First-principles data

Task: estimate the HISS result for ordered Al0.25In0.75O [Amm2, #38].
Answer: transverse speed of sound in a polycrystal 2.551 km/s and elastic Debye temperature 336.3 K

Task: estimate the DFT (LDA) result for aluminum vanadate (AlVO4) [Cmcm, #63] (remark: doubtful: it includes the strain energy of another functional's geometry).
Answer: formation energy -2.93 eV/atom